Simulation summary

Calculations on one Sn atom on free-standing pristine monolayer 1T-SnS2 with HSE06+rVV10 on r2SCAN+rVV10 geometries (remark: the same calculation in r2SCAN+rVV10 missed its lab check; may not be converged; the highest hop lies on one face, not in the crossing) yield an energy of the transition state for crossing the sheet, with the free atom as zero of -0.46 eV.
Calculations on one Ta atom on a substrate-free 1H-MoS2 single layer with an isolated S vacancy in the upper atomic plane of S with r2SCAN+rVV10 (remark: this method missed its lab check) yield an energy of the transition state for crossing the sheet, with the free atom as zero of -2.70 eV, an energy relative to bulk Ta at the transition state for passing through of 5.61 eV and an energy change from an adatom on the pristine sheet to the transition state for crossing the sheet of 0.42 eV.
Calculations on one Y atom on a substrate-free 1H-NbS2 single layer with an isolated S vacancy in the upper atomic plane of S with RPBE on rev-vdW-DF2 geometries (remark: the same calculation in r2SCAN+rVV10 missed its lab check) yield an energy of the transition state for crossing the sheet, with the free atom as zero of -2.86 eV and an energy change from an adatom on the pristine sheet to the transition state for crossing the sheet of 3.54 eV.
With rev-vdW-DF2 on r2SCAN+rVV10 geometries, we obtain for one F atom on free-standing monolayer h-BN with a single B vacancy (remark: r2SCAN+rVV10 missed the one such barrier measured; partly strain, at r2SCAN+rVV10's lattice constant) an energy at the translocation transition state referenced to the gas-phase atom of -2.27 eV, an energy relative to ½ F2 (at the transition state for passing through) of -1.10 eV and an energy relative to an adatom on the pristine sheet (at the transition state for passing through) of -0.19 eV.
Calculations on single Cu atom on freestanding pristine monolayer GaS with rev-vdW-DF2 on r2SCAN+rVV10 geometries (remark: the same calculation in r2SCAN+rVV10 missed its lab check; may not be converged) yield an energy of the transition state for crossing the sheet, with the free atom as zero of -0.27 eV.
Calculations on single Re atom on free-standing monolayer 1H-MoS2 with a V_MoS6 vacancy complex (one Mo and its six S neighbours missing) with HSE06+rVV10 on r2SCAN+rVV10 geometries (remark: the same calculation in r2SCAN+rVV10 missed its lab check; includes a lasting relaxation of the sheet; the empty opening is metastable; a second code binds it more weakly) yield an energy of the transition state for crossing the sheet, with the free atom as zero of -6.80 eV.
Calculations on a single V atom on free-standing monolayer 1H-MoS2 doped with O at both S sites of one column with HSE06+rVV10 on r2SCAN+rVV10 geometries (remark: the same calculation in r2SCAN+rVV10 missed its lab check) yield an energy of the transition state for crossing the sheet, with the free atom as zero of 0.55 eV and an energy change from an adatom on the pristine sheet to the transition state for crossing the sheet of 2.56 eV.
With RPBE on r2SCAN+rVV10 geometries, we obtain for one Cr atom on free-standing graphene with a six-atom hole (one ring) whose 6 rim atoms each carry one F (remark: the same calculation in r2SCAN+rVV10 missed its lab check) an energy of the transition state for crossing the sheet, with the free atom as zero of 0.51 eV and an energy change from an adatom on the pristine sheet to the transition state for crossing the sheet of 0.46 eV.
Calculations on one Mn atom on free-standing monolayer 1T-TiS2 with one S vacancy in the upper face with rev-vdW-DF2 on r2SCAN+rVV10 geometries (remark: the same calculation in r2SCAN+rVV10 missed its lab check) yield an energy of the transition state for crossing the sheet, with the free atom as zero of -1.58 eV and an energy change from an adatom on the pristine sheet to the transition state for crossing the sheet of 1.91 eV.
With RPBE-D3(0) on r2SCAN+rVV10 geometries, we obtain for one S atom on pristine 2D SiO2 (freestanding hexagonal bilayer) (remark: r2SCAN+rVV10 missed the one such barrier measured; partly strain, at r2SCAN+rVV10's lattice constant) an energy at the translocation transition state referenced to the gas-phase atom of 0.84 eV.
Calculations on one In atom on free-standing monolayer 1T-TiS2 with two S vacancies, one in each face and as close as they can be with rev-vdW-DF2 on r2SCAN+rVV10 geometries (remark: the same calculation in r2SCAN+rVV10 missed its lab check; includes a lasting relaxation of the sheet; the empty opening is metastable) yield an energy of the transition state for crossing the sheet, with the free atom as zero of -1.15 eV and an energy change from an adatom on the pristine sheet to the transition state for crossing the sheet of 1.75 eV.
With HSE06+rVV10 on r2SCAN+rVV10 geometries, we obtain for Ti on free-standing pristine 1L 1H-MoS2 under +6% biaxial strain (tensile) (remark: the same calculation in r2SCAN+rVV10 missed its lab check; may not be converged; the highest hop lies on one face, not in the crossing) an energy of the transition state for crossing the sheet, with the free atom as zero of -3.17 eV.
Calculations on one W atom on free-standing graphene with a four-atom hole (one C and its three neighbours) whose 6 rim atoms each carry one H with HSE06+rVV10 on r2SCAN+rVV10 geometries (remark: the same calculation in r2SCAN+rVV10 missed its lab check) yield an energy of the transition state for crossing the sheet, with the free atom as zero of -1.75 eV and an energy change from an adatom on the pristine sheet to the transition state for crossing the sheet of -1.20 eV.
With HSE06+rVV10 on r2SCAN+rVV10 geometries, we obtain for one Mo atom on a substrate-free 1T-PtSe2 single layer with an isolated Se vacancy in the upper atomic plane of Se (remark: the same calculation in r2SCAN+rVV10 missed its lab check) an energy of the transition state for crossing the sheet, with the free atom as zero of -1.44 eV and an energy change from an adatom on the pristine sheet to the transition state for crossing the sheet of 0.13 eV.
With r2SCAN+rVV10, we obtain for one Ti atom on free-standing single-layer 1T-PtSe2 with one Pt atom removed (remark: this method missed its lab check; may not be converged; the atom pulls one of the sheet's from its place) an energy of the transition state for crossing the sheet, with the free atom as zero of -5.14 eV and an energy relative to bulk Ti at the transition state for passing through of -0.27 eV.
With rev-vdW-DF2 on r2SCAN+rVV10 geometries, we obtain for single Sn atom on freestanding pristine monolayer GaSe (remark: the same calculation in r2SCAN+rVV10 missed its lab check; may not be converged) an energy of the transition state for crossing the sheet, with the free atom as zero of 0.51 eV.
With r2SCAN+rVV10, we obtain for one S atom on free-standing graphene with a six-atom hole (one ring) whose 6 rim atoms are replaced by O (remark: not checked against measurements; roughly relaxed, and needn't be a minimum or a saddle) an energy relative to the free atom (held at the neck of the widest channel) of -0.01 eV.
With rev-vdW-DF2 on r2SCAN+rVV10 geometries, we obtain for one Ir atom on free-standing graphene with a four-atom vacancy (one C plus its three nearest neighbours removed) whose 6 rim atoms each carry one H (remark: the same calculation in r2SCAN+rVV10 missed its lab check) an energy of the transition state for crossing the sheet, with the free atom as zero of -2.24 eV and an energy change from an adatom on the pristine sheet to the transition state for crossing the sheet of -0.74 eV.
Calculations on one Pt atom on free-standing monolayer 1H-MoS2 with O in place of both S atoms of one column with r2SCAN+rVV10 (remark: this method missed its lab check) yield an energy of the transition state for crossing the sheet, with the free atom as zero of 0.94 eV, an energy relative to bulk Pt at the transition state for passing through of 7.05 eV and an energy change from an adatom on the pristine sheet to the transition state for crossing the sheet of 4.05 eV.
With rev-vdW-DF2 on r2SCAN+rVV10 geometries, we obtain for one Si atom on free-standing monovacancy (V_C) graphene (remark: r2SCAN+rVV10 missed the one such barrier measured; partly strain, at r2SCAN+rVV10's lattice constant) an energy at the translocation transition state referenced to the gas-phase atom of -7.50 eV.
With RPBE on r2SCAN+rVV10 geometries, we obtain for lone rhodium adatom on suspended monolayer graphene with a subnanometre one-ring pore (six C atoms removed) whose 6 edge atoms are each capped by one fluorine atom (remark: the same calculation in r2SCAN+rVV10 missed its lab check) an energy of the transition state for crossing the sheet, with the free atom as zero of 0.28 eV and an energy change from an adatom on the pristine sheet to the transition state for crossing the sheet of 1.18 eV.
With HSE06+rVV10 on r2SCAN+rVV10 geometries, we obtain for single Pb adatom on a free-standing pristine 1T-SnS2 monolayer (remark: the same calculation in r2SCAN+rVV10 missed its lab check; may not be converged; the highest hop lies on one face, not in the crossing) an energy of the transition state for crossing the sheet, with the free atom as zero of -0.30 eV.
Calculations on one Ga atom on free-standing monolayer h-BN with a four-atom hole (one B and its three neighbours) with r2SCAN+rVV10 (remark: this method missed its lab check; the top is a crossing of two electronic states) yield an energy of the transition state for crossing the sheet, with the free atom as zero of 1.30 eV, an energy relative to bulk Ga at the transition state for passing through of 4.33 eV and an energy change from an adatom on the pristine sheet to the transition state for crossing the sheet of 1.62 eV.
Calculations on single K adatom on a free-standing pristine 1T-SnS2 monolayer with r2SCAN+rVV10 (remark: this method missed its lab check; may not be converged) yield an energy of the transition state for crossing the sheet, with the free atom as zero of 2.47 eV and an energy relative to bulk K at the transition state for passing through of 3.39 eV.
Calculations on one strontium atom on free-standing monolayer 1H-TaS2 with one tantalum vacancy with rev-vdW-DF2 (remark: the same calculation in r2SCAN+rVV10 missed its lab check; the highest hop lies on one face, not in the crossing) yield an energy of the transition state for crossing the sheet, with the free atom as zero of -4.10 eV, an energy relative to bulk Sr at the transition state for passing through of -2.52 eV and an energy change from an adatom on the pristine sheet to the transition state for crossing the sheet of 0.64 eV.
With r2SCAN+rVV10, we obtain for single Ru atom on freestanding 1T-PtS2 monolayer with two S vacancies at nearest sites on opposite faces (remark: this method missed its lab check; the empty opening is metastable) an energy of the transition state for crossing the sheet, with the free atom as zero of -3.80 eV, an energy relative to bulk Ru at the transition state for passing through of 2.87 eV and an energy change from an adatom on the pristine sheet to the transition state for crossing the sheet of -0.60 eV.
Calculations on isolated Hf atom on substrate-free 1H-MoS2 single layer with two side-by-side through-thickness S divacancies with r2SCAN+rVV10 (remark: this method missed its lab check) yield an energy of the transition state for crossing the sheet, with the free atom as zero of -4.78 eV, an energy relative to bulk Hf at the transition state for passing through of 1.90 eV and an energy change from an adatom on the pristine sheet to the transition state for crossing the sheet of -1.99 eV.
Calculations on Zn single atom + V_S(top) in free-standing GaS monolayer with rev-vdW-DF2 on r2SCAN+rVV10 geometries (remark: the same calculation in r2SCAN+rVV10 missed its lab check; may not be converged) yield an energy of the transition state for crossing the sheet, with the free atom as zero of 1.22 eV and an energy change from an adatom on the pristine sheet to the transition state for crossing the sheet of 1.33 eV.
Calculations on Al single atom + V_S(top) in free-standing GaS monolayer with r2SCAN+rVV10 (remark: this method missed its lab check) yield an energy of the transition state for crossing the sheet, with the free atom as zero of -0.22 eV, an energy relative to bulk Al at the transition state for passing through of 3.51 eV and an energy change from an adatom on the pristine sheet to the transition state for crossing the sheet of 0.58 eV.
Calculations on lone Ta atom on a substrate-free pristine 1H-MoSe2 single layer with RPBE on r2SCAN+rVV10 geometries (remark: the same calculation in r2SCAN+rVV10 missed its lab check; the top is a crossing of two electronic states; the highest hop lies on one face, not in the crossing) yield an energy of the transition state for crossing the sheet, with the free atom as zero of -1.34 eV.
Calculations on one Sn atom on free-standing monolayer 1H-MoS2 with two S vacancies, one in each face and as close as they can be with rev-vdW-DF2 on r2SCAN+rVV10 geometries (remark: the same calculation in r2SCAN+rVV10 missed its lab check; the top is a crossing of two electronic states) yield an energy of the transition state for crossing the sheet, with the free atom as zero of 0.82 eV and an energy change from an adatom on the pristine sheet to the transition state for crossing the sheet of 2.02 eV.
With RPBE on r2SCAN+rVV10 geometries, we obtain for lone Cr atom on a substrate-free pristine 1H-MoTe2 single layer (remark: the same calculation in r2SCAN+rVV10 missed its lab check; the top is a crossing of two electronic states) an energy of the transition state for crossing the sheet, with the free atom as zero of 0.83 eV.